Calculated properties

L12 Ir₃Ti, (001) top surface, current along [100], single crystal with fully diffuse surfaces | r2SCAN + a Boltzmann size-effect model (remark: not checked against measurements; its bulk resistivity comes from a calculation that missed its lab check) | electrical resistivity at T = 295 K for a square cross-section interconnect line with 5 nm width: 30.8 μΩ cm | electrical resistivity at T = 295 K for a square cross-section interconnect line with 10 nm width: 21.7 μΩ cm | electrical resistivity at T = 295 K for a square cross-section interconnect line with 20 nm width: 17.1 μΩ cm
Ca2MgPt2 (Immm), averaged over orientations, single crystal with fully diffuse surfaces | PBEsol + a Boltzmann size-effect model (remark: not checked against measurements; its bulk resistivity comes from a calculation that missed its lab check) | electrical resistivity at T = 295 K for a square cross-section interconnect line with 5 nm width: 40.2 μΩ cm | electrical resistivity at T = 295 K for a square cross-section interconnect line with 10 nm width: 24.8 μΩ cm | electrical resistivity at T = 295 K for a square cross-section interconnect line with 20 nm width: 16.9 μΩ cm | electrical resistivity at T = 295 K for a square cross-section interconnect line with 50 nm width: 12.1 μΩ cm